Simulation summary

Within ωB97M-V//ωB97X-D3(BJ), the gas-phase dissociation IrO3 → IrO2 + O (remark: not checked against measurements) is found to have a dissociation energy at 0 K of 4.10 eV.